Calculated properties

According to PBEsol, hexagonal Gd2Au2GaSb in P-6m2 has a magnetic moment of 2.36 μB per atom.
According to rSCAN, tetragonal Mn2NiAg in P4/mmm has a magnetic moment of 2.25 μB per atom.